Calculations on Na2LiCo3O6 [C2/m] with DFT-PBEsol yield a mean bond length at the Li site for 6-fold coordination of 2.224 Å and a mean bond length at the Na site for 6-fold coordination of 2.260 Å.